First-principles data

SnZrBr6 (C2/m, no. 12), Sb_Sn defect, 1 in 4; DFT (LDA); net μ_spin per cell 1 μB; max. atomic spin moment m_s 0.192 μB
RuAl2 (I4/mmm, no. 139), Mn_Al defect, 1 in 32; DFT-PBEsol; net μ_spin per cell 3.932 μB; max. atomic spin moment m_s 3.394 μB
CsCr5S8 (C2/m), Cl substituting for S (site 1 of 4), 12.5% Cl; DFT-PBEsol (remark: not the ground state; doubtful: the moment doesn't fit the electron count, so bands are partly filled on this k-mesh); net μ_spin per cell 15.02 μB; max. atomic spin moment m_s 2.913 μB
LiTaIrAl (F-43m), neutral Ir vacancy, 32-atom cell; DD-r2SCANH; net μ_spin per cell 1 μB; max. atomic spin moment m_s 0.096 μB
BaLa2RuO6 (R-3, no. 148), Lu_La defect, 1 in 8; N12; net μ_spin per cell 7.998 μB; max. atomic spin moment m_s 1.429 μB
MgMn2Cl6 (C2/m, no. 12), Cu_i^0 defect, 36-atom cell; rVV10 (remark: not the ground state); net μ_spin per cell 39 μB; max. atomic spin moment m_s 4.436 μB
Ti2V2GaS8 (Imm2), Zr substituting for Ti, 1 in 4; HSEsol (remark: doubtful: the run may have ended in a false, metastable or unconverged electronic or spin state); net μ_spin per cell 4 μB; max. atomic spin moment m_s 1.260 μB
wurtzite-stannite MgCu2SiS4, Mo_Si defect, 1 in 4; vdW-DF-cx; net μ_spin per cell 2 μB; max. atomic spin moment m_s 1.417 μB
Ga4Al2P3Sb3 (Pm, no. 6), V_Sb^0 defect (next to 1 Al and 3 Ga), 24-atom cell; DFT (LDA) (remark: doubtful); net μ_spin per cell 0.237 μB; max. atomic spin moment m_s 0.030 μB
SC16 GaAs (Pa-3), Mo substituting for Ga, 1 in 16; AM05 (remark: doubtful: the moment doesn't fit the electron count, so bands are partly filled on this k-mesh); net μ_spin per cell 1.116 μB; max. atomic spin moment m_s 0.987 μB
ZnTiF6 (Fm-3m, no. 225), Ti_i^0 defect, 32-atom cell; MVS; net μ_spin per cell 4 μB; max. atomic spin moment m_s 1.654 μB
rhombohedral Bi2Se3, Ti_Bi defect, 1 in 14; r2SCAN+D3(BJ); net μ_spin per cell 0.991 μB; max. atomic spin moment m_s 0.873 μB
MgVO3 (Cmcm, no. 63), Mo_Mg defect, 25% Mo; vdW-DF; net μ_spin per cell 6 μB; max. atomic spin moment m_s 2.004 μB
eulytite (Bi4Si3O12), Ag_Si defect, 1 in 6; DFT-r2SCAN; net μ_spin per cell 1 μB; max. atomic spin moment m_s 0.080 μB
TaMoSe3Te (Pmm2, no. 25), Fe_Mo defect (next to 4 Se and 2 Te), 12.5% Fe; HSEsol; net μ_spin per cell 2.019 μB; max. atomic spin moment m_s 2.939 μB
Cs2Sr2AsSb (P4mm), neutral Cs vacancy (14-fold site), 24-atom cell; r2SCAN+rVV10; net μ_spin per cell 0.918 μB; max. atomic spin moment m_s 0.123 μB